crystal	symmetry	functional	remark	result
Hf$_2$Zn$_2$Ga	Cmmm, #65	r²SCAN	-	mean interband ε2 from 800 to 2500 nm 35
Ba$_4$ZnIr$_2$O$_{10}$	Cmc2$_1$, #36	r²SCAN	-	mean Bader basin volume (Ba) 23.1 Å³; mean Bader basin volume (Zn) 9.1 Å³; mean Bader basin volume (Ir) 11.1 Å³; mean Bader basin volume (O) 13.4 Å³
Tl$_2$W$_3$MoO$_{12}$	C2/m, #12	r²SCAN+U	-	sizes of spin moments (with spin-orbit coupling, Mo) 1.06 μB; net spin moment (with spin-orbit coupling) 1.99 μB per formula unit
TiFe$_6$Ga	P4/mmm, #123	r²SCAN	-	states at the Fermi level per eV per atom of its element (Ti 3d) 0.37; states at the Fermi level per eV per atom of its element (Fe 3d) 0.40; states at the Fermi level per eV per atom of its element (Ga 4s) 0.029; states at the Fermi level per eV per atom of its element (Ga 4p) 0.26
C$_{38}$H$_{18}$O$_{12}$S$_2$	P$\bar{1}$, #2	r²SCAN+rVV10	-	electrons per atom (filled shells, S 3p) 1.8; band centre from the valence band top (filled shells, S 3p) -6.06 eV
CsBa$_2$Cr$_2$F$_{11}$	I4/mmm, #139	r²SCAN+U	-	Curie Weiss temperature -40 K
NaSrPu$_2$Te$_4$	P2/m, #10	r²SCAN+rVV10	-	nearest neighbours (Pu–Te) 3.18 Å; nearest neighbours (Na–Te) 3.26 Å; nearest neighbours (Sr–Te) 3.29 Å
CaZnSnAs$_2$	Cmc2$_1$, #36	r²SCAN	-	distance to the next valence band 0.04 eV
Ta$_2$Pt$_9$In	P4/mmm, #123	r²SCAN	-	states at Fermi level with spin-orbit coupling 0.51 per eV per atom
Y$_4$SnPTe$_2$	P2/m, #10	r²SCAN+rVV10	-	shear modulus 43.2 GPa; Young's modulus 107 GPa; Poisson ratio 0.24; density 5.69 g/cm³; hydrostatic bulk modulus 68.2 GPa; universal anisotropy index 0.91
AcMgGeI	R$\bar{3}$m, #166	r²SCAN+rVV10	-	volume 34 Å³/atom
C$_{10}$H$_{18}$OS$_4$	P2$_1$, #4	r²SCAN+rVV10	-	mean Bader charge (C) 0.02 e; mean Bader charge (H) 0.06 e; mean Bader charge (O) -1.21 e; mean Bader charge (S) -0.03 e
In$_3$PaF$_8$	Pm$\bar{3}$m, #221	r²SCAN	-	electron effective mass 2.40 m_e
CaRh$_3$ZnSi	P$\bar{6}$m2, #187	r²SCAN	-	elastic constant (C11) 182 GPa; elastic constant (C12) 102 GPa; elastic constant (C13) 128 GPa; elastic constant (C33) 258 GPa; elastic constant (C44) 73.8 GPa
La$_2$MnCrO$_6$	P$\bar{1}$, #2	r²SCAN+U	-	Neel temperature 95 K; mean field temperature 137 K; Curie Weiss temperature -68 K; magnon bandwidth 30 meV; fastest magnon speed 6.0 km/s; slowest magnon speed 4.9 km/s
SrAuIn$_2$	Cmcm, #63	r²SCAN	metallic, and in good metals electrons carry most of the heat	bulk over shear modulus 1.88; longitudinal sound speed 3.27 km/s; transverse sound speed 1.83 km/s; mean sound speed 2.03 km/s; Debye temperature 206 K; minimum lattice thermal conductivity 0.44 W/(m K)